Simulation summary

Within r2SCAN+rVV10, aniline adsorbed on Ge(100)-(2×1), with one H on each dimer atom (1.28 nm² cell) is found to have a minimum interatomic distance between C of the adsorbed molecule and H of the substrate surface of 2.61 angstrom.